Computed values

At the DFT-PBE level, the (010) face of TaNbO5 (#11) (film 5.7 angstroms in thickness) (remark: doubtful: it includes the strain energy of another functional's geometry) shows a surface energy of 0.63 J/m2.
According to SevenNet-l3i5 (machine-learned potential), the (010) face of Mg2STe (#8) (film 8.7 angstroms in thickness) has a surface energy of 0.32 J/m2.
At the MACE-MPA-0 (machine-learned potential) level, the (110) face of NiAg (#221) (film 17.0 angstroms in thickness) shows a surface energy of 0.88 J/m2.
According to DFT-r2SCAN, the (001) surface of Ta3GeSi5 (C2) (13.3 Å film) (remark: doubtful: it includes the strain energy of another functional's geometry) has a surface energy of 2.51 J/m2.
According to DFT-PBEsol, the (110) face of copper (Cu) (film 14.2 angstroms in thickness) (remark: doubtful: it includes the strain energy of another functional's geometry) has a surface energy of 1.84 J/m2. Experimentally, Cu (Fm-3m) has a mean surface energy of 1.65 J/m² (solid-vapor).
At the DFT-PBEsol level, the (110) face of TiNbCu2 (#99) (film 4.4 angstroms in thickness) shows a surface energy of 2.06 J/m2.
At the DFT (LDA) level, the (11-20) face of NaNCO (#160) (film 6.9 angstroms in thickness) shows a surface energy of 0.30 J/m2.
According to PET-MAD-S 1.6 (machine-learned potential), the (001) surface of alpha-NaVO3 (C2/c) (5.5 Å film) has a surface energy of 0.43 J/m2.